compound & space group & functional & result \\
\hline
Cs3CeCu2Cl9 & P-3m1 & r2SCAN+rVV10 & distance between the nearest copper and chlorine atoms 2.40 Å; distance between the nearest cerium and chlorine atoms 2.70 Å; distance between the nearest cesium and chlorine atoms 3.54 Å \\
LiAlB₂O₅ & C2/c, no. 15 & DFT-r2SCAN & distance between the nearest boron and oxygen atoms 1.35 Å; distance between the nearest aluminum and oxygen atoms 1.73 Å; distance between the nearest lithium and oxygen atoms 1.97 Å \\